Simulation summary

Crystal & Symmetry & System & experiment & Functional & Remark & Result \\
\hline
TiTaW2 & P-3m1 & +2% uniaxial strain along [11-20] & - & PBEsol & - & density of states within about 0.4 eV of the Fermi level 1.001 states/eV per atom; energy relative to the unstrained cell 3.744 meV/atom; uniaxial stress, positive in tension 3.824 GPa \\
orthorhombic nickel germanide & - & - & - & PBE & - & density of states within about 0.4 eV of the Fermi level 0.312 states/eV per atom \\
Hf₆ZrN₇ (hafnium zirconium nitride) & C2/m & (001)-plane biaxial strain: +1.6% & - & PBE & - & density of states within about 0.4 eV of the Fermi level 0.329 states/eV per atom; energy relative to the unstrained cell 9.199 meV/atom; mean in-plane stress, positive in tension 7.816 GPa \\
VMo4Si10 & I4/mmm & +1.6% uniaxial strain along [001] & - & vdW-DF-cx & - & density of states within about 0.4 eV of the Fermi level 0.203 states/eV per atom \\
Mo₃Hf₃C₂N₄ & P3̄m1 & at p = 10 GPa & - & r2SCAN & - & density of states within about 0.4 eV of the Fermi level 0.404 states/eV per atom \\
Mn-Pt-Ni compound Mn₆Pt₅Ni & Pmmm & - & - & SCAN & - & density of states within about 0.4 eV of the Fermi level 0.282 states/eV per atom; spin polarisation near the Fermi level 1.95 %; largest spin moment on one atom 4.094 μB \\
Hg₂Mn₂N (mercury manganese nitride) & Cmmm & - & - & TPSS & - & density of states within about 0.4 eV of the Fermi level 0.585 states/eV per atom; largest spin moment on one atom 4.009 μB \\
Ni₄Pt₃Ge₃Si & P3m1 & (0001)-plane biaxial strain: +1.6% & - & r2SCAN & - & density of states within about 0.4 eV of the Fermi level 0.424 states/eV per atom \\
W₅Mo₂N₇ (tungsten molybdenum nitride) & P6̄m2 & at p = 2 GPa & - & PBEsol & - & density of states within about 0.4 eV of the Fermi level 0.517 states/eV per atom \\
zirconium diphosphide & Pnma & -1.5% strain along [010], no Poisson relaxation & - & LDA & doubtful: the average over energy may be far from the value at the Fermi level itself, and can even change the other way & density of states within about 0.4 eV of the Fermi level 0.179 states/eV per atom \\
Pt₂SSe₃ & P2₁/m & [001] axis strained uniaxially by -1.5% & - & GFN1-xTB (tight binding) & doubtful: it relaxed to a cell whose proportions differ from the given one's by over 8% & density of states within about 0.4 eV of the Fermi level 0.144 states/eV per atom; energy relative to the unstrained cell 0.161 meV/atom; uniaxial stress, positive in tension -0.205 GPa \\
AgCuMn₂As₂ (silver copper manganese arsenide) & Pm & [100] axis strained uniaxially by +0.75% & - & LDA & - & density of states within about 0.4 eV of the Fermi level 0.429 states/eV per atom; largest spin moment on one atom 3.776 μB \\
Fe-Co-Pt compound Fe₂CoPt & Amm2 & - & - & PBEsol & - & density of states within about 0.4 eV of the Fermi level 1.006 states/eV per atom; spin polarisation near the Fermi level -55.10 %; largest spin moment on one atom 2.818 μB \\
Mn-Fe compound MnFe₃ & C2/m & - & - & PW91 & - & density of states within about 0.4 eV of the Fermi level 1.144 states/eV per atom; largest spin moment on one atom 1.774 μB \\
Ru-Pt-Ag compound Ru₂PtAg & P3m1 & (0001)-plane biaxial strain: +3% & - & r2SCAN & - & density of states within about 0.4 eV of the Fermi level 0.717 states/eV per atom; mean in-plane stress, positive in tension 12.18 GPa \\
Zr₁₀AlGaSi₆ (zirconium aluminum gallium silicide) & P3̄1m & - & - & PBEsol & - & density of states within about 0.4 eV of the Fermi level 0.583 states/eV per atom \\
Pt₃TiSe₄Te₄ & P3m1 & - & - & PBE+D3(BJ) & - & density of states within about 0.4 eV of the Fermi level 0.355 states/eV per atom \\
MoPt₂Si₃ (molybdenum platinum silicide) & Pmc2₁ & +3% strain along [100], no Poisson relaxation & - & PBEsol & - & density of states within about 0.4 eV of the Fermi level 0.217 states/eV per atom; energy relative to the unstrained cell 12.80 meV/atom; uniaxial stress, positive in tension 9.233 GPa \\
iron digermanide & Fmmm & - & FeGe2 (I4/mcm): ordered moment 1 μB (for Fe, 4.2 K, approximate) & PW91 & doubtful: the run may have ended in a false, metastable or unconverged electronic or spin state & density of states within about 0.4 eV of the Fermi level 0.455 states/eV per atom; largest spin moment on one atom 1.298 μB \\
W-Ru-Fe compound W₂RuFe₃ & Ama2 & (010)-plane biaxial strain: +0.5% & - & PBEsol & - & density of states within about 0.4 eV of the Fermi level 1.148 states/eV per atom; spin polarisation near the Fermi level 6.46 %; largest spin moment on one atom 1.262 μB; energy relative to the unstrained cell 0.893 meV/atom; mean in-plane stress, positive in tension 2.608 GPa \\
Ta₅NbN₆ (tantalum niobium nitride) & Cm & at p = 5 GPa & - & r2SCAN & - & density of states within about 0.4 eV of the Fermi level 0.098 states/eV per atom \\
Be-Co compound Be₁₂Co & I4/mmm & (001)-plane biaxial strain: -1.5% & - & PBE & - & density of states within about 0.4 eV of the Fermi level 0.166 states/eV per atom \\
monoclinic triiron tetraselenide & - & ferromagnetically ordered & Fe3Se4 (monoclinic, pseudo NiAs type, C2/m): ordered moment 2.27 μB (powder, for Fe, 4.2 K, Fe(2) site, 4(i), neutron diffraction) & PBEsol & - & density of states within about 0.4 eV of the Fermi level 0.928 states/eV per atom; spin polarisation near the Fermi level -37.89 %; largest spin moment on one atom 1.809 μB \\
As2AlB3N6 & P3m1 & - & - & PBE & - & density of states within about 0.4 eV of the Fermi level 0.176 states/eV per atom \\